Calculated properties

Zn6STe5 (P-4m2), neutral Zn_i defect, 24 atoms per supercell | DFT (r2SCAN) | calculated energy gap between occupied and unoccupied states: 0.000 eV
SnSiGe2 (P1), neutral Ge-on-Si antisite (site 1 of 3), 24-atom cell | WC | calculated energy gap between occupied and unoccupied states: 0.117 eV
GeSc2Se2Te2 (Imm2), In substituting for Ge, 1 in 5 | DFT (PBEsol) | calculated energy gap between occupied and unoccupied states: 0.000 eV
trigonal Se (P3221), neutral Se vacancy, 27-atom cell | WC | calculated energy gap between occupied and unoccupied states: 0.000 eV
GeSb2SeTe3 (R3m), neutral Se vacancy, under -1.5% of biaxial strain in the (0001) plane (on the ordered crystal's own axes), 28-atom cell | HSE06@PBE | calculated energy gap between occupied and unoccupied states: 0.104 eV
lithium metaborate (I-42d), neutral H_i defect, 32 atoms per supercell | PBE0@PBE | calculated energy gap between occupied and unoccupied states: 4.389 eV | total magnetic moment per cell: 1 Bohr magnetons | largest on-site spin moment: 0.245 Bohr magnetons
ordered Mg0.5Zn0.5O (P3m1), Mn_Zn defect (site 3 of 3), 11.1% Mn doping | DFT (r2SCAN) | calculated energy gap between occupied and unoccupied states: 0.773 eV
HfSrSb2Te2 (P4mm), neutral Te_Sb defect, 24 atoms per supercell | DFT (PBE) | calculated energy gap between occupied and unoccupied states: 0.000 eV
chalcopyrite ZnGeAs2 (I-42d), Cu substituting for Zn, 25% Cu | DFT (LDA) | calculated energy gap between occupied and unoccupied states: 0.000 eV
WMoS2Te2 (P-6m2) | HSEsol | calculated energy gap between occupied and unoccupied states: 0.000 eV
Ga2In2PAs3 (R3m), Sn_As defect (site 1 of 3), site fraction 1/12 | TPSS (remark: doubtful: the moment doesn't fit the electron count, so bands are partly filled on this k-mesh) | calculated energy gap between occupied and unoccupied states: 0.000 eV
zinc-blende gallium antimonide, Pb_Ga defect, site fraction 1/16 | PBE+D3(BJ) | calculated energy gap between occupied and unoccupied states: 0.000 eV
lithium orthothioborate (Pnma), Si_B defect, site fraction 1/4 | hybrid DFT (HSE06) | calculated energy gap between occupied and unoccupied states: 1.999 eV | total magnetic moment per cell: 1 Bohr magnetons | largest on-site spin moment: 0.233 Bohr magnetons
Te8I (C2), distant dopant pair | DFT (LDA) | calculated energy gap between occupied and unoccupied states: 0.000 eV
lithium indium telluride (P3m1), neutral V_Li defect, 36 atoms per supercell | DFT (PBEsol) | calculated energy gap between occupied and unoccupied states: 0.000 eV
ordered Hg0.5Zn0.5Se (R3m), Ga_Hg defect, site fraction 1/7 | RPBE | calculated energy gap between occupied and unoccupied states: 0.000 eV
GeSi2 (I-4m2), neutral V_Ge defect, 30 atoms per supercell | DFT (PBE) | calculated energy gap between occupied and unoccupied states: 0.000 eV
AlIn5P2As4 (Pm), Te_As defect (site 2 of 4), site fraction 1/8 | DFT (LDA) | calculated energy gap between occupied and unoccupied states: 0.000 eV
ordered Sb2S0.5Se2.5, neutral V_Se defect (site 1 of 3) in a sheet, 20 atoms per supercell | DFT (PBE) | calculated energy gap between occupied and unoccupied states: 0.000 eV
InGaSb2 (P3m1), neutral Sb-on-In antisite, 36-atom cell | DFT (LDA) | calculated energy gap between occupied and unoccupied states: 0.000 eV
ordered Si0.5Ge0.5 (Pm), neutral V_Ge defect (site 3 of 4), 32 atoms per supercell | GFN1-xTB (tight binding) | calculated energy gap between occupied and unoccupied states: 0.000 eV
GeSi2N4 (P21/m), C substituting for N (site 2 of 4), 1 in 16 | PBE0@PBE | calculated energy gap between occupied and unoccupied states: 2.785 eV | total magnetic moment per cell: 1 Bohr magnetons | largest on-site spin moment: 0.232 Bohr magnetons
InGa2Sb3 (I-4m2) | DFT (r2SCAN) | calculated energy gap between occupied and unoccupied states: 0.197 eV
GaB5As6 (Pmm2) | GFN1-xTB (tight binding) | calculated energy gap between occupied and unoccupied states: 0.043 eV